DFT results

Within PBEsol on r2SCAN+rVV10 geometries, perovskite-type SrZrO<sub>3</sub> co-doped on the Zr sublattice with 1 Sc and 1 Nb per 8 formula units (lowest-energy configuration found, zero stress, space group P-1, pseudocubic axes with a ≤ b ≤ c) (remark: not checked against measurements) is found to have an average a-axis dynamical effective charge of niobium of 6.86 e, an average Born effective charge of Nb along the b axis of 7.18 e, a site-averaged BEC of Nb along c of 7.33 e, an average a-axis dynamical effective charge of scandium of 4.71 e, an average Born effective charge of Sc along the b axis of 4.59 e and a site-averaged BEC of Sc along c of 4.66 e.
perovskite-type CaTiO<sub>3</sub> co-doped on the Ti sublattice with 1 In and 1 Nb per 8 formula units (stress-free P1 cell, most stable ordering found, pseudocubic frame with a ≤ b ≤ c) was studied in PBEsol on r2SCAN+rVV10 geometries (remark: not checked against measurements), where its average a-axis dynamical effective charge of niobium equals 7.85 e, its average Born effective charge of Nb along the b axis equals 7.85 e, its site-averaged BEC of Nb along c equals 6.51 e, its average a-axis dynamical effective charge of indium equals 4.00 e, its average Born effective charge of In along the b axis equals 4.06 e and its site-averaged BEC of In along c equals 4.04 e.